Simulation summary

Al(111) [Fm-3m] on Xe(111) [Fm-3m] by r2SCAN+rVV10 => shortest distance across 4.04 Å, interface dipole 0.215 eV
Fm-3m Co2FeSi(110) on Ia-3 Pr2O3(110) by r2SCAN+rVV10 => shortest distance across 1.87 Å, interface dipole 2.33 eV
ScAl<sub>3</sub>(110) [Pm-3m] on NaAlF<sub>4</sub>(010) [Cmcm] by r2SCAN+rVV10 => shortest distance across 2.31 Å, interface dipole 1.61 eV
Ca(100) [Fm-3m] on LaCuOS(102) [P4/nmm] by r2SCAN+rVV10 => shortest distance across 2.20 Å, interface dipole 0.505 eV
Ag(100) [Fm-3m] on BP(100) [F-43m] by r2SCAN+rVV10 => shortest distance across 2.37 Å, interface dipole -1.11 eV
Fm-3m NbN(100) on Pmn21 Cu2CdSiS4(010) by r2SCAN+rVV10 => shortest distance across 2.01 Å, interface dipole -0.805 eV
Au(111) [Fm-3m] on ZnSb(010) [Pbca] by r2SCAN+rVV10 => shortest distance across 2.53 Å, interface dipole 0.708 eV
C(0001) [P6<sub>3</sub>/mmc] on Zn<sub>2</sub>PN<sub>3</sub>(100) [Cmc2<sub>1</sub>] by r2SCAN+rVV10 => shortest distance across 2.81 Å, interface dipole -0.406 eV